Computed values

| compound | space group | system | theory | remark | result |
|---|---|---|---|---|---|
| amorphous In-Zn oxide (In:Zn = 1:5) | - | O atom (of those within 4 Å) whose 1s level changes most at an O vacancy holding one H (charge +1) | HSE06 on r2SCAN geometries | such values missed their lab check; a learned potential made the glass; some sites include a lasting rearrangement of the glass | magnitude of the ¹⁷O quadrupole coupling constant C_Q (e²qQ/h), mean of 5 sites bonded to 4 Zn 2.45 MHz |
| reaction NiCp(NO)* → Ni(cyclo[CCHCHCHCH])(NO)* + H* on Si-terminated NiSi2(111) precovered with 5.2 CH3 per nm² | - | slab area 1.15 × 10⁻¹⁴ cm² per cell | r2SCAN+rVV10//rev-vdW-DF2 | the same calculation in rev-vdW-DF2 missed its lab check on clean surfaces' barriers | activation barrier relative to the adsorbed reactant 1.65 eV; transition-state energy referenced to the vapor-phase reactant 0.32 eV |
| solid Fe(C15H23Si2)2 (C15H23Si2 has SMILES C[Si](C)(C)c1cc([Si](C)(C)C)[c-]2ccccc12) | - | 4 formula units per primitive cell of the P21/c molecular crystal | rev-vdW-DF2 | this method missed its lab check on differences between like compounds; this functional's sublimation energies depend on the pseudopotentials | static sublimation energy without vibrational contributions 150.5 kJ mol⁻¹; ΔH_subl at 298 K (est., static energy less 2RT) 145.5 kJ mol⁻¹; E(unrelaxed isolated molecule) − E(crystal per molecule) 159.6 kJ mol⁻¹; molecular relaxation energy (gas-phase minimum minus isolated molecule at its crystal geometry) -9.1 kJ mol⁻¹ |
| cleavage of fluorine from surface-bound SiF2I, with SiFI and F both staying adsorbed, on Mo5Si3(110) terminated by silicon | - | - | rev-vdW-DF2 | not checked against measurements | ΔE_rxn (species adsorbed separately) 0.06 eV |
| amorphous indium gallium zinc oxide with an atomic ratio of In:Ga:Zn = 1:4:1 | - | Ga atom (bonded to 4 O at 1.82 to 1.86 Å) (the 2nd highest in coupling of 3 such), quenched sample no. 3, free of defects | DFT (r2SCAN) | such values missed their lab check; a learned potential made the glass | gallium-71 quadrupolar coupling C_Q 16.2 MHz; η (EFG) 0.83 |
| amorphous oxide of Ga and Zn in the atomic ratio 1:1 | - | O atom (bonded to 2 Ga and 1 Zn; 3.25 Å from the defect) at interstitial H (charge -1; as a hydroxyl; nearest metals Zn at 2.4 Å, Zn at 2.5 Å, Ga at 2.6 Å, Zn at 2.7 Å and Ga at 2.9 Å) | HSE06 on r2SCAN geometries | such values missed their lab check; a learned potential made the glass; metals trap two of the electrons | ¹⁷O quadrupole coupling C_Q (eQV_zz/h) 5.70 MHz |
| the gas-phase dissociative electron attachment e⁻ + Te(NEt2)(OH) → Te(NEt2)⁻ + OH | - | - | ωB97M-V//ωB97X-D3(BJ) | not checked against measurements | minimum energy thermochemically required for the reaction at 0 K 1.05 eV |
| ZrSSe over SnSe2 (Se, Zr and S planes from the bottom up) under AbC AcB-to-AbC BaC sliding | - | stacking sequence read from the bottom up, capital letters denote anions, lattice-matched by strain | HSE06-D3(BJ) on r2SCAN+rVV10 geometries | not checked against measurements | change in the electrostatic potential offset (upper vacuum plateau minus lower) -95.0 mV; switchable P_2D (half the absolute change in vertical dipole per area) 0.421 pC/m |
| the reaction SiCl2SiCl3* → SiCl3* + SiCl2* on Ni/Si-terminated NiSi(010) (axes b < a < c) | - | - | harmonic transition-state theory on r2SCAN+rVV10//rev-vdW-DF2 | the same calculation in rev-vdW-DF2 missed its lab check on barriers; the saddle has no imaginary mode on a rigid slab | log10 k_fwd (s⁻¹) at 200 °C 8.2; log10 k_fwd (s⁻¹) at 300 °C 9.0; log10 k_fwd (s⁻¹) at 400 °C 9.5; log10 kb (s⁻¹ per site, unit coverages) at 300 °C -0.6 |
| bare GaN(10-10) | - | surface N atom (bonded to 3 Ga, and to C of the adsorbate; level with the adsorbate-free surface's top heavy atom) beside intact adsorbed acetylacetone (enol), coverage 1.01 per nm² | r2SCAN+rVV10 | at best metastable, as a reacted form is lower | minimum N–Ga bond length 1.95 Å; longest N–Ga bond length 1.97 Å; distance from surface N to the bonded C atom of the adsorbate 1.55 Å |
| m-HfO2(-111) chlorinated to 9.2 Cl per nm² | - | ligand transfer Cl* + HI → I* + HCl, which hands I to a top Hf atom (originally bonded to 4 O and 3 Cl), periodic surface cell, 1.31 nm² in area | HSE06-D3(BJ)//r2SCAN+rVV10 | not checked against measurements; includes the strain of a crowded layer | adsorption energy before reaction (negative if bound) -0.37 eV; ΔE (separated reactants → separated products, most stable surface structure found) 0.07 eV |
| hydroxylated m-ZrO2(-111) with 4.5 bridging OH per nm² | - | reaction O-H* + (O)2Zr(NEtMe)2* → (O)3Zr(NEtMe)* + HNEtMe (later ligand exchange; following O-H* + Zr(NEtMe)4 → O-Zr(NEtMe)3* + HNEtMe and then O-H* + O-Zr(NEtMe)3* → (O)2Zr(NEtMe)2* + HNEtMe; the grafted Zr is bonded to four O of the surface), simulation box cross-sectional area: 1.33 nm2 | HSE06-D3(BJ)//r2SCAN+rVV10 | not checked against measurements; the initial surface has a lower form | reaction energy to the infinitely separated products, at the most favorable site found 0.80 eV |
| zincblende GaAs | F-43m, No. 216 | nearest-neighbor Ga(As)–V(As) pair, charge 0, spin 1/2, about C1 symmetry, nucleus: Ga with 3 As at 2.50 to 2.63 Å and 1 Ga at 2.80 Å, 5.2 Å from the atom with the most spin | hybrid DFT (HSE06) | the isotropic part lacks core polarization | gallium-69 hyperfine parameter along the principal axis of weakest coupling -60.8 MHz; gallium-69 hyperfine parameter along the principal axis of second-strongest coupling -61.6 MHz; ⁶⁹Ga A-tensor eigenvalue of largest magnitude -64.9 MHz |
| sinoite (Si2N2O) | - | Ni(Si), charge -2, spin 1, about C1 symmetry, nucleus: Ni with 1 O at 1.88 Å and 3 N at 1.93 to 1.96 Å, part of the defect and with the most spin | PBEsol on HSE06 geometries | transition-metal guests' couplings missed their lab check; the orbital term is left out, and may be large | ⁶¹Ni anisotropic hyperfine interaction constant b (A∥ = a + 2b) 13.3 MHz |
| α-Al2O3 | - | nearest-neighbor Ca(Al)–Zr(Al) pair, charge +1, spin 1/2, about C1 symmetry, nucleus: Al with 6 O at 1.85 to 1.98 Å, 1.87 Å from the atom with the most spin | PBEsol on HSE06 geometries | - | net unpaired spin inside the atomic Voronoi polyhedron -0.003 electrons |
| V_O+N near the SiO2/4H-SiC polar-face interfaces | - | 0.9 Å inside the amorphous SiO2 layer from interface 1, which it forms with the Si face ((0001)) of 4H-SiC | hybrid DFT (HSE06) | one site in one model; its rebonding leaves an atom further out short of a bond | spin-only total magnetic moment of the supercell, charge state +1 0.00 μ_B; d_min of the N atom (bond to C, q = +1) 1.552 Å; IAO atomic charge of N for the defect in charge state +1 -0.84 e |